Simulation summary

Crystal & Space group & Case & Method & Result \\
\hline
hexagonal pentatitanium trisilicide & - & - & r²SCAN & r²SCAN adhesion energy per unit area on copper (001) 3.31 J m-2; adhesion-to-cohesion ratio for contact with copper (001) at the r²SCAN level 0.946 \\
TiGe & Pnma & - & r²SCAN & r²SCAN adhesion energy per unit area on copper (001) 2.34 J m-2; r2SCAN interface energy with Cu(001) 0.53 J m-2; adhesion-to-cohesion ratio for contact with copper (001) at the r²SCAN level 0.67 \\
tetragonal ZrGa & I4$_{1}$/amd & - & r²SCAN & r²SCAN adhesion energy per unit area on copper (001) 2.39 J m-2 \\
tetragonal lutetium nickel borocarbide & I4/mmm & partner: Cu(001), face: (1 1 0) & r²SCAN & r²SCAN adhesion energy per unit area on copper (001) 3.11 J m-2; adhesion-to-cohesion ratio for contact with copper (001) at the r²SCAN level 0.89 \\
orthorhombic Zr$_{2}$Ga$_{3}$ & Fdd2 & partner: Cu(001), face: (1 0 1) & r²SCAN & r²SCAN adhesion energy per unit area on copper (001) 2.68 J m-2; adhesion-to-cohesion ratio for contact with copper (001) at the r²SCAN level 0.766 \\
hexagonal ZrNiGa & P-62m & - & r²SCAN & r²SCAN adhesion energy per unit area on copper (001) 3.38 J m-2 \\
NiAs-type titanium monoantimonide & P6$_{3}$/mmc & - & r²SCAN & r²SCAN adhesion energy per unit area on copper (001) 2.11 J m-2; adhesion-to-cohesion ratio for contact with copper (001) at the r²SCAN level 0.605 \\
Y4HfN5 & C2/m & partner: Cu(001) & r²SCAN & r²SCAN adhesion energy per unit area on copper (001) 1.37 J m-2; adhesion-to-cohesion ratio for contact with copper (001) at the r²SCAN level 0.39; r2SCAN interface energy with Cu(001) 1.59 J m-2 \\